Calculated properties

rev-vdW-DF2 gives the band of the Si-O stretch of OH bonded to Si (mixed with the bend of OH bonded to Si; motion of the slab's own bonds; the higher in wavenumber of 2 such; 5 modes per cell) at the reacting site before the step B-O-H* + HfCl4 → B-O-HfCl3* + HCl (earlier: BCl3 binds at O-H and loses Cl as HCl, then H2O replaces the grafted group's Cl with OH, releasing HCl (twice)) on Q³ α-cristobalite SiO2(101) surface (4.9 SiOH nm⁻²) (in-plane cell area of 1.6 nm²) (remark: such values missed their lab check in r2SCAN+rVV10) a harmonic freq. (intensity-weighted avg.) of 931 cm⁻¹.